Computed values

Calculations on the band of the Si-O stretch of OH bonded to Si (mixed with the bend of OH bonded to Si; motion of the slab's own bonds; the lower in wavenumber of 2 such; 2 modes per cell) at the reacting site before the step O-SiMe3* + SiH2Cl2 → O-SiH2Cl* + SiMe3Cl (earlier: SiMe3(NMe2) binds at O-H and loses NMe2 as HNMe2) on hydroxylated α-cristobalite SiO₂(101) (single silanols, 4.9 OH/nm²) (in-plane cell area of 1.6 nm²) with rev-vdW-DF2 (remark: not checked against measurements) yield an absolute IR intensity A per cell (E-field perpendicular to the surface) of 180 km/mol.
Calculations on the band of the bend of SiH bonded to three Si (2 modes per cell) at the reacting site after the step Si2H6(g) → Si2H5* + H* (at neighbouring atoms of two dimers in one row (bare Si and bare Ge)) on silicon (001) (clean, 2x1 reconstruction) (in-plane cell area of 2.4 nm²) with r2SCAN+rVV10 (remark: not checked against measurements; the product may have lower forms) yield an absolute IR intensity A per cell (E-field perpendicular to the surface) of 0.2 km/mol.
With DFT (PBEsol), we obtain for the band of the bend of NH bonded to two Si (mixed with the rock of CH3 bonded to N; 2 modes per cell) at the reacting site after the step N-H* + Hf(NMe2)4 → N-Hf(NMe2)3* + HNMe2 on β-Si₃N₄(101̄0) functionalized with NH₂ at 4.5/nm² and NH at 4.5/nm² (in-plane cell area of 1.3 nm²) (remark: not checked against measurements; the product may have lower forms) an absolute IR intensity A per cell (E-field perpendicular to the surface) of 0.5 km/mol.
With r2SCAN+rVV10, we obtain for the band of the antisymmetric C-H stretch of CH3 bonded to Al (4 modes per cell) at the reacting site after the step O-H* + AlMe3 → O-AlMe2* + CH4 on a-InGaZnO₄ with 6.9 surface OH sites per nm² (in-plane cell area of 1.2 nm²) (remark: not checked against measurements; one small patch, and a learned potential made the glass; the product may have lower forms) an absolute IR intensity A per cell (E-field perpendicular to the surface) of 23 km/mol.
Calculations on the band of the C-H stretch of CH bonded to two C and Ir (the lower in wavenumber of 2 such; one mode per cell) at the reacting site after the step RuCp2 → Ru(C5H5)* + C5H5* on p(2×2)-O on Ir(111) at a quarter monolayer in fcc hollows (in-plane cell area of 1.0 nm²) with DFT (PBEsol) (remark: not checked against measurements; the product may have lower forms) yield an absolute IR intensity A per cell (E-field perpendicular to the surface) of 0.1 km/mol.
Calculations on the band of the antisymmetric Mo-C stretch of C bonded to Co, three Mo and O (the higher in wavenumber of 2 such; one mode per cell) at the reacting site after the step CoCp(CO)2 → Co(C5H5)(CO)* + CO* on bare Mo(110) (1.1 nm² cell) with r2SCAN+rVV10 (remark: not checked against measurements; the product may have lower forms) yield an absolute IR intensity A per cell (E-field perpendicular to the surface) of 0.4 km/mol.
Calculations on the band of the Al-O stretch of OH bonded to Al and Hf (mixed with the rock of CH2 bonded to Al and C; one mode per cell) at the reacting site after the step O-H* + AlEt3 → O-AlEt2* + C2H6 on hydroxylated monoclinic HfO₂(1̄11) slab carrying 2.3 bridging and 2.3 terminal OH groups per square nanometer (in-plane cell area of 1.3 nm²) with DFT (PBEsol) (remark: not checked against measurements; the product may have lower forms; rough, from few k-points) yield an absolute IR intensity A per cell (E ∥ surface, both directions summed) of 130 km/mol.
Calculations on the band of the Ru-C stretch of C bonded to O and Ru (one mode per cell) at the reacting site after the step Ni(CO)4 → Ni(CO)3* + CO* on clean Ru(0001) (in-plane cell area of 1.0 nm²) with r2SCAN+rVV10 (remark: not checked against measurements; the product may have lower forms) yield an absolute IR intensity A per cell (E-field perpendicular to the surface) of 2.7 km/mol.
Calculations on the band of the symmetric Al-O stretch of OH bonded to two Al (one mode per cell) at the reacting site after the step O-H* + (O)2HfCl2* → (O)3HfCl* + HCl (earlier: HfCl4 binds at O-H and loses Cl as HCl, then the grafted group loses Cl as HCl to another O-H) on hydroxylated alpha-Al₂O₃ (0001) carrying 15.3 × 10¹⁴ bridging OH/cm² (in-plane cell area of 1.4 nm²) with r2SCAN+rVV10 (remark: not checked against measurements; the product may have lower forms; less sure, as it couples to atoms that were held) yield an absolute IR intensity A per cell (E-field perpendicular to the surface) of 13 km/mol.
Calculations on the band of the Ge-Cl stretch of Cl bonded to Ge (one mode per cell) at the reacting site before the step MoO2Cl* → MoO2* + Cl* (earlier: MoO2Cl2 dissociates at its bond to Cl) on clean p(2×2)-reconstructed Ge(100) surface with asymmetric dimers (in-plane cell area of 1.3 nm²) with DFT (PBEsol) (remark: not checked against measurements) yield an absolute IR intensity A per cell (E-field perpendicular to the surface) of 4.6 km/mol.
Calculations on the band of the antisymmetric In-C stretch of CH3 bonded to In (one mode per cell) at the reacting site after the step InMe3 → InMe2* + Me* on clean Rh(111) (in-plane cell area of 1.0 nm²) with DFT (PBEsol) (remark: not checked against measurements; the product may have lower forms) yield an absolute IR intensity A per cell (E-field perpendicular to the surface) of 1.6 km/mol.